Crystal & Case & Theory & Remark & Net spin moment (charge state -1) [μB] & Length of the H atom's shortest bond, to Si (charge state -1) [Å] & Intrinsic atomic orbital (IAO) charge of the H atom (charge state -1) [e] \\
\hline
H_i in the interfacial region of HfO2 on Si(001) & 3.7 Å into the Si from interface 1, the upper (001) face of Si against HfO2, bonded to 2 Si at charge +1, bonded to 1 Si at charge -1 & DFT-HSE06 & one site in one model; its depth differs with its charge & 0.00 & 1.695 & -0.24 \\